DFT results

Formula, Symmetry, System, Functional, Remark, E_vac − E_VBM [eV]
Pb4CdS5 (001) surface, "I4/m, no. 87", 5.9 Å thick film, HISS, -, 5.30
HfZrSn2S8, I-4m2, "(100) surface, 8.3 Å film", GGA-PBEsol, -, 6.00
CdHg2SeTe2 (100) surface, "Imm2, no. 44", 11.3 Å thick film, DFT-LDA, -, 5.18
Li2TeI6, -, "Se on the Te site (Se_{Te}) in a sheet, on 1 of 7 sublattice sites", HISS, -, 7.10
ScBi4SbTe9, "Cm, no. 8", "nanosheet, 2L", HSE06+D3(BJ), doubtful, 5.67
InGa2As3 (100) surface, "C2, no. 5", 18.4 Å thick film, HSE06 hybrid DFT, -, 5.23
hafnium triselenide (HfSe3), -, nanosheet, vdW-DF3-opt2, -, 5.53
orthorhombic-I zirconium oxide (010) surface, "Pbca, no. 61", 15.1 Å thick film, HISS, -, 8.78
Cd2HgTe3 (010) surface, "Pmn21, no. 31", 13.8 Å thick film, r2SCAN meta-GGA, -, 5.44
sodium cyanamide (Na2CN2), "C2/m, no. 12", "(100)-oriented surface, 14.2 Å thick film", rev-vdW-DF2, -, 4.12
CsAuTe (001) surface, "Pmma, no. 51", 21.8 Å thick film, PBEsol+D3(BJ), -, 3.05
gamma-MnO2, C2/m, "(001) surface, 6.0 Å film", r2SCAN+rVV10, not the ground state, 7.28
Sc5GaN6 (010) surface, "C2/m, no. 12", 14.1 Å thick film, HSE06 hybrid DFT, -, 3.89
AgHg2AlS4, I-42m, "(100) surface, 11.5 Å film", GGA-PBEsol, -, 6.35
ordered Mg0.2Hg0.4Zn0.4Te (11-20) surface, "R3m, no. 160", 4.5 Å thick film, GGA-PBEsol, -, 5.36
Ca2ZnNAs (010) surface, "P21/m, no. 11", 7.6 Å thick film, HSE06 hybrid DFT, -, 4.15
Cu2GeSSe2 (100) surface, "Cmc21, no. 36", 5.8 Å thick film, HSEsol+SOC, -, 5.89
CaNi2O5 (100) surface, "Pmmn, no. 59", 5.4 Å thick film, r2SCAN meta-GGA, -, 4.51
ordered GaP0.4As0.4Sb0.2 (100) surface, "C2, no. 5", 8.9 Å thick film, TM, -, 4.70
Na2Li2PbSb2, R-3m, "(10-11) surface, 8.4 Å film", MS2, -, 3.81
ordered In0.8Ga0.2As0.8Sb0.2 (010) surface, "Cm, no. 8", 8.6 Å thick film, HSE06 hybrid DFT, -, 5.22
AgZnAsO4 (100) surface, "I-4, no. 82", 7.5 Å thick film, HSE06 hybrid DFT, -, 7.51
ScSe2, -, "(001)-oriented film, film thickness ~10 Å", HSE06 hybrid DFT, -, 5.74
ordered In0.5Al0.5P0.25As0.75 (11-20) surface, "P3m1, no. 156", 4.1 Å thick film, GGA-PBEsol, -, 5.61
WSe2, -, sheet, DFT-LDA, -, 5.37
Zr2TiO6, P42/mnm, "(001) surface, 14.1 Å film", GGA-PBEsol, -, 4.68
CaBi2O6, P-31m, "(11-20) surface, 11.1 Å film", SCAN+rVV10, -, 7.50
SrAg2Te2, I4/mmm, "(100) surface, 4.2 Å film", DFT-LDA, -, 4.01
Al2Si2O7, -, "(010)-oriented film, ~12 Å thick, indexed on the ordered crystal's axes, outermost Al replaced by Ga", r2SCAN meta-GGA, -, 7.72
ordered Mg0.25Cd0.75S0.25Te0.75 (11-20) surface, "R3m, no. 160", 4.5 Å thick film, DFT-LDA, -, 5.82
Cd2CuP2O8 (001) surface, "P-1, no. 2", 6.5 Å thick film, r2SCAN meta-GGA, -, 6.84
CsNa2TaS4, I-42m, "(100) surface, 14.4 Å film", r2SCAN meta-GGA, -, 6.18